When F_i defect in amorphous In-Zn oxide, cation ratio In:Zn = 1:3 (mean over sites) is calculated with HSE06 (relaxed in HSE06) (remark: a learned potential made the glass; not checked against measurements; a lower hop is often missed; one hop doesn't show how mobile it is), the lowest Em for one F hop, q = -1 is 0.80 eV.

We ran HISS on an interstitial O2 molecule in a-InGaZnO of composition In:Ga:Zn = 1:3:6 (mean over sites beside voids) (remark: a learned potential made the glass; not checked against measurements; only 4 of 8 sites gave a value; it may sooner change its charge at most sites; a lower hop is often missed; one hop doesn't show how mobile it is; the sites that gave a value needn't be typical) and found that its lowest single-hop migration barrier of O2 in charge state 0 is 2.00 eV.